Computed values

Ni(PF3)4 adsorbed on Ni/Si-terminated NiSi(010) (axes b < a < c) by detailed balance with unit sticking on rev-vdW-DF2 (remark: this method missed its lab check on binding energies; the surface itself rearranges) -> log10 of the desorption rate constant in s⁻¹ (200 °C) 12.7, log10 of the desorption rate constant in s⁻¹ (300 °C) 13.4, log10 of the desorption rate constant in s⁻¹ (400 °C) 13.8